Calculated properties

Q: What does r2SCAN+rVV10 give for HfCl4 adsorbed on a full inhibitor layer of acetylacetone (enol) (bound by Hacac + OH* → C5H7O2* + H2O; 3.3 per nm²), less one molecule per cell, on amorphous HfO2 with 6.7 OH per nm² (1.19 nm² cell) (remark: one patch of a glass that a learned potential made)?
A: The closest Cl···Hf contact, Cl of the molecule to Hf of the surface is 2.77 Å, the closest Hf···O contact, Hf of the molecule to O of the surface is 2.24 Å, the d(Hf_mol···O_inh), shortest is 2.15 Å, the h(Hf) of the precursor above the uppermost heavy atom of the unperturbed layer is -1.8 Å and the Q_Bader(adsorbate) is -0.13 e.